When N_i in wurtzite gallium nitride in P63mc (charge +1, spin 1, about Cs symmetry, nucleus: Ga with 4 N at 1.92 to 1.95 Å, 4.58 Å from the atom with the most spin, mean of 2 alike) is calculated with r²SCAN on HSE06 geometries (remark: the isotropic part lacks core polarization; in a test radical the isotropic part was over 25% off the all-electron value), the isotropic hf interaction constant a of ⁶⁹Ga is 8.03 MHz and the ⁶⁹Ga anisotropic hyperfine parameter b (A∥ = a + 2b) is 1.01 MHz.